Simulation summary

According to Boltzmann equation in the hybrid HSE06+D3, HgGa2Se3 (P21/m) (remark: relaxed again to a volume 11% smaller than its try's) has an average phonon linewidth-to-frequency ratio at 300 K from the Boltzmann transport equation with HSE06 of 9.50 %.
According to Boltzmann equation in the hybrid HSE06, Y<sub>2</sub>CTe (#194) (temperature: 300) has an average phonon linewidth-to-frequency ratio at 300 K from the Boltzmann transport equation with HSE06 of 2.44 % and a relative coherence contribution to the lattice thermal conductivity at 300 K (BTE, HSE06) of 3.50 %.
According to Boltzmann equation in the hybrid HSE06, Rb<sub>2</sub>Sn<sub>2</sub>O<sub>3</sub> (#166) has an average phonon linewidth-to-frequency ratio at 300 K from the Boltzmann transport equation with HSE06 of 21.41 %.
At the Boltzmann equation in the hybrid HSE06 level, BaTi<sub>2</sub>Nb<sub>2</sub>O<sub>6</sub> (#139) (temperature: 300) shows an average phonon linewidth-to-frequency ratio at 300 K from the Boltzmann transport equation with HSE06 of 1.67 % and a relative coherence contribution to the lattice thermal conductivity at 300 K (BTE, HSE06) of 6.01 %.
At the Boltzmann equation in the hybrid HSE06 level, Tl<sub>6</sub>ZnCl<sub>8</sub> (#225) shows an average phonon linewidth-to-frequency ratio at 300 K from the Boltzmann transport equation with HSE06 of 56.24 %.
At the Boltzmann equation in the hybrid HSE06 level, Tm6MnSn2S14 (P3) (temperature: 300) shows an average phonon linewidth-to-frequency ratio at 300 K from the Boltzmann transport equation with HSE06 of 2.66 % and a relative coherence contribution to the lattice thermal conductivity at 300 K (BTE, HSE06) of 22.55 %.
According to Boltzmann equation in the hybrid HSE06, Sr4MnTi3O12 (Im-3m) has an average phonon linewidth-to-frequency ratio at 300 K from the Boltzmann transport equation with HSE06 of 3.97 %.
According to Boltzmann equation in the hybrid HSE06, BiMg2FeO6 (R3) (temperature: 300) has an average phonon linewidth-to-frequency ratio at 300 K from the Boltzmann transport equation with HSE06 of 1.55 % and a relative coherence contribution to the lattice thermal conductivity at 300 K (BTE, HSE06) of 3.59 %.
At the Boltzmann equation in the hybrid HSE06 level, Hg<sub>4</sub>Te<sub>3</sub>S (#215) (temperature: 300) shows an average phonon linewidth-to-frequency ratio at 300 K from the Boltzmann transport equation with HSE06 of 7.92 % and a relative coherence contribution to the lattice thermal conductivity at 300 K (BTE, HSE06) of 21.62 %.
According to Boltzmann equation in the hybrid HSE06, CuBC4N4 (P-43m) (temperature: 300) has an average phonon linewidth-to-frequency ratio at 300 K from the Boltzmann transport equation with HSE06 of 9.50 %.
According to Boltzmann equation in the hybrid HSE06, potassium tetrabromoplatinate(II) (#123) (temperature: 300) has an average phonon linewidth-to-frequency ratio at 300 K from the Boltzmann transport equation with HSE06 of 12.62 %.
At the Boltzmann equation in the hybrid HSE06 level, calcite-type vanadium borate (temperature: 300) shows an average phonon linewidth-to-frequency ratio at 300 K from the Boltzmann transport equation with HSE06 of 0.57 % and a relative coherence contribution to the lattice thermal conductivity at 300 K (BTE, HSE06) of 0.83 %.
According to Boltzmann equation in the hybrid HSE06, Na<sub>3</sub>NiO<sub>3</sub> (#2) (temperature: 300) has an average phonon linewidth-to-frequency ratio at 300 K from the Boltzmann transport equation with HSE06 of 4.24 % and a relative coherence contribution to the lattice thermal conductivity at 300 K (BTE, HSE06) of 19.62 %.
At the Boltzmann equation in the hybrid HSE06 level, Sc3GeN2 (P63/mmc) (temperature: 300) shows an average phonon linewidth-to-frequency ratio at 300 K from the Boltzmann transport equation with HSE06 of 1.99 % and a relative coherence contribution to the lattice thermal conductivity at 300 K (BTE, HSE06) of 2.30 %.
According to Boltzmann equation in the hybrid HSE06, ScV2O6 (Cm) (temperature: 300) has an average phonon linewidth-to-frequency ratio at 300 K from the Boltzmann transport equation with HSE06 of 4.40 % and a relative coherence contribution to the lattice thermal conductivity at 300 K (BTE, HSE06) of 17.43 %.
At the Boltzmann equation in the hybrid HSE06 level, MnTaO4 (P-1) (temperature: 300) shows an average phonon linewidth-to-frequency ratio at 300 K from the Boltzmann transport equation with HSE06 of 1.67 % and a relative coherence contribution to the lattice thermal conductivity at 300 K (BTE, HSE06) of 4.71 %.